Computed values

WCrMn in Imma; PET-OMat-S (machine-learned potential); B_0 243 GPa